InSc2Y3N6 (space group #65) was studied in PBEsol (remark: without LO-TO splitting), where its maximum zone-center phonon frequency (no LO-TO splitting) equals 544 cm^-1.

chalcopyrite SnZnP2 (at 2 GPa) was studied in M06-HF, where its calculated direct gap Eg,dir equals 5.798 eV. In experiments on SnZnP2 (chalcopyrite, I-42d), the band gap is 1.45 eV (300 K, direct, undoped).

Within r²SCAN, FrLiHgSe2 (space group I-4m2) (remark: doubtful) is found to have a mean electronic dielectric constant ε∞ of 5.849 and a long-wavelength index of refraction (isotropic average) of 2.418.

Within r2SCAN+rVV10, HfMo4Se9Te (space group P3m1) is found to have an E_f of -0.58 eV atom⁻¹.

InZnZr2 (space group #139) was studied in BEEF-vdW, where its atomic volume equals 20.7 Å³/atom.

AlRbPH (space group #186) was studied in LDA, where its lowest zone-centre optic mode frequency (negative when imaginary) equals 66.70 cm^-1.

Within rVV10, Se (space group C2/m) (at 2 GPa) is found to have a lattice constant a of 7.071 angstrom, a b of 3.853 angstrom, a lattice constant c of 4.503 angstrom, a crystal density of 4.992 g/cm3, a mean NN distance of 2.376 angstrom and a shortest Se–X distance (X in the first shell) of 2.376 angstrom. In the lab, Se (phase not stated) at ambient pressure shows a density of 4.79 g/cm³ (at STP).

Within r²SCAN, K2BaMo2O8 (space group R-3m) (-1% uniaxial strain along [1-100]) is found to have a mean transverse strain ε_trans of 0.306 %.